DFT results

HISS predicts that a Ge dangling bond (backed by two Si and one Ge) with added OH near the interface of SiO2 on relaxed Si0.75Ge0.25(001) (Si0.75Ge0.25 side of interface 1, d = 0.9 Å) (remark: one site in one model; the site was built around H, so may be tight; a lower structure may be missing; the passivant also bonds to other atoms; its rebonding leaves an atom further out short of a bond; not checked against measurements) has a dissociation energy into the defect plus a free OH radical (positive if bound), charge +1 conserved of 3.86 eV.

HISS gives N3≡Ga• + OH near the polar-face SiO2/GaN interface (0.6 Å from the SiO2/Ga-face GaN(0001) interface (interface 1), on the GaN side) (remark: one site in one model; the site was built around H, so may be tight; a lower structure may be missing; the passivant also bonds to other atoms; its depth differs with its charge; not checked against measurements) an energy released on binding a free OH radical, EF at the VBM of GaN of 1.90 eV.